Simulation summary

compound  symmetry  system  theory  remark  result
AuRhNb₆  #200  -  r2SCAN+SOC  -  near-Fermi-level density of states (DOS, window half-width ≈ 0.4 eV) 0.963 states/eV per atom
ZnAg₂La  -  (112̄0)-oriented slab, slab thickness of about 11 Å, indexed in the ordered cell, Ag atoms nearest the surface replaced with Au  DFT (PBEsol)  -  WF 3.70 eV
BaPbF6  R-3m  neutral H interstitial, 24-atom cell  HSE06 hybrid DFT  -  maximum displacement of a host atom from its unrelaxed position 0.570 Å
AuCs₄Br₃  #65  neutral Br vacancy defect (site 2 of 2), 32-atom supercell  DFT (PBEsol)  -  M_tot per cell 1 Bohr magnetons; maximum site-projected spin moment 0.020 Bohr magnetons
HP-clinoenstatite magnesium metasilicate  -  Fe dopant on a Si site, x_Fe = 25%  PBEsol+U  -  M_tot per cell 4 Bohr magnetons; maximum site-projected spin moment 3.193 Bohr magnetons
(112̄0) SnPb₃S₃Se surface  #160  4.2 Å thick film  r2SCAN meta-GGA  -  E_surf 0.17 J m⁻²
CuAg₈  #164  neutral Cu vacancy defect, 36-atom supercell  HSE06 hybrid DFT  -  near-Fermi-level density of states (DOS, window half-width ≈ 0.4 eV) 0.232 states/eV per atom
(010) Pd₅Rh surface  #65  11.6 Å thick film  PET-OMat-S (machine-learned potential)  -  E_surf 1.47 J m⁻²
NaRhS2  P-3m1  (11-20) surface, 5.4 Å film  DFT (PBEsol)  -  E_surf 1.09 J m⁻²
CuSn2  -  (001) film, about 12 Å thick, with Sb for the outermost Sn  r2SCAN meta-GGA  doubtful  near-Fermi-level density of states (DOS, window half-width ≈ 0.2 eV) 0.266 states/eV per atom
GaZn₂Rh  #123  Ag dopant on a Rh site, substitution level 1/8  HSE06 hybrid DFT  -  near-Fermi-level density of states (DOS, window half-width ≈ 0.4 eV) 0.269 states/eV per atom
Fe₂ErB₂  #139  -  r2SCAN meta-GGA  -  calculated band-gap energy 0.00 eV
YNpH4  P4/mmm  -  DFT (PBEsol)  -  mean atomic volume 11.5 Å3/atom
ordered Mg₀.₇₅Hg₀.₂₅Se  #215  -  WC  -  electron band mass 0.14 m0
BiIn₃Te₄  #139  -  r2SCAN meta-GGA  -  near-Fermi-level density of states (DOS, window half-width ≈ 0.2 eV) 0.503 states/eV per atom
SiCl2  Pnma  Bi substituting for Si, 1 in 8  rVV10  -  calculated energy of the lowest unoccupied state relative to the highest occupied state 0.000 eV